Calculated properties

HSE06+D3(BJ) run on NOCl [Pnma] finished: calculated Eg = 2.7 eV